Simulation summary

Cs6Mn3Cl14 [P3] | r2SCAN+U+rVV10 shifted to the HSE06 gap | n(0): 1.71 | clamped-ion dielectric permittivity ε(∞): 2.91 | real part of the complex refractive index at 589 nm: 1.73 | Δn (long-wavelength limit): 0.023 | optical birefringence at 589 nm: 0.014 | absorption threshold for vertical transitions at α = 1 μm⁻¹: 1.26 eV
Ho2O2(CN2) [P-3m1, no. 164] | r2SCAN shifted to the HSE06 gap | n(0): 1.95 | clamped-ion dielectric permittivity ε(∞): 3.80 | real part of the complex refractive index at 589 nm: 1.98 | Δn (long-wavelength limit): 0.328 | optical birefringence at 589 nm: 0.358 | νd: 39
BaCa3Te4 [P63/mmc] | r2SCAN+rVV10 shifted to the HSE06 gap | n(0): 2.42 | clamped-ion dielectric permittivity ε(∞): 5.84 | real part of the complex refractive index at 589 nm: 2.61 | Δn (long-wavelength limit): 0.046 | optical birefringence at 589 nm: 0.082 | absorption threshold for vertical transitions at α = 1 μm⁻¹: 3.07 eV
Rb2CaPbF6 [Fm-3m, no. 225] | r2SCAN shifted to the HSE06 gap | n(0): 1.53 | clamped-ion dielectric permittivity ε(∞): 2.34 | real part of the complex refractive index at 589 nm: 1.55 | νd: 48 | absorption threshold for vertical transitions at α = 1 μm⁻¹: 6.32 eV | calculated offset of the absorption onset above the band gap: 0.05 eV
NaTl(SeO4)2 [C2/m, no. 12] | r2SCAN shifted to the HSE06 gap | n(0): 1.80 | clamped-ion dielectric permittivity ε(∞): 3.23 | real part of the complex refractive index at 589 nm: 1.84 | Δn (long-wavelength limit): 0.043 | optical birefringence at 589 nm: 0.047 | νd: 26
CsFeInCl6 [C2, no. 5] | r2SCAN+U+rVV10 shifted to the HSE06 gap | n(0): 1.70 | clamped-ion dielectric permittivity ε(∞): 2.90 | real part of the complex refractive index at 589 nm: 1.73 | Δn (long-wavelength limit): 0.013 | optical birefringence at 589 nm: 0.017 | νd: 33
Na2Cu(CO3)(PO4) [P21/m, no. 11] | r2SCAN shifted to the HSE06 gap | n(0): 1.94 | clamped-ion dielectric permittivity ε(∞): 3.77 | real part of the complex refractive index at 589 nm: 2.38 | Δn (long-wavelength limit): 0.245 | optical birefringence at 589 nm: 0.765 | absorption threshold for vertical transitions at α = 1 μm⁻¹: 2.32 eV
V2MoSiO6 [P1, no. 1] | r2SCAN+U shifted to the HSE06 gap | n(0): 2.29 | clamped-ion dielectric permittivity ε(∞): 5.24 | real part of the complex refractive index at 589 nm: 2.68 | Δn (long-wavelength limit): 0.161 | optical birefringence at 589 nm: 0.600 | absorption threshold for vertical transitions at α = 1 μm⁻¹: 1.93 eV
CoIn2Te4 [I-42m, no. 121] | r2SCAN+rVV10 shifted to the HSE06 gap | n(0): 2.99 | clamped-ion dielectric permittivity ε(∞): 8.93 | real part of the complex refractive index at 589 nm: 3.96 | Δn (long-wavelength limit): 0.128 | optical birefringence at 589 nm: 0.544 | absorption threshold for vertical transitions at α = 1 μm⁻¹: 1.78 eV
Tl2LaCeSe4 [P2/m, no. 10] | r2SCAN+rVV10 shifted to the HSE06 gap | n(0): 2.49 | clamped-ion dielectric permittivity ε(∞): 6.22 | real part of the complex refractive index at 589 nm: 2.64 | Δn (long-wavelength limit): 0.005 | optical birefringence at 589 nm: 0.005 | absorption threshold for vertical transitions at α = 1 μm⁻¹: 3.61 eV
K3Nb2S11 [C2/c, no. 15] | r2SCAN+rVV10 shifted to the HSE06 gap | n(0): 2.33 | clamped-ion dielectric permittivity ε(∞): 5.43 | real part of the complex refractive index at 589 nm: 2.56 | Δn (long-wavelength limit): 0.107 | optical birefringence at 589 nm: 0.207 | absorption threshold for vertical transitions at α = 1 μm⁻¹: 2.35 eV
Ba2SrThSe7 [Imm2, no. 44] | r2SCAN+rVV10 shifted to the HSE06 gap | n(0): 2.46 | clamped-ion dielectric permittivity ε(∞): 6.03 | real part of the complex refractive index at 589 nm: 2.68 | Δn (long-wavelength limit): 0.130 | optical birefringence at 589 nm: 0.116 | absorption threshold for vertical transitions at α = 1 μm⁻¹: 2.22 eV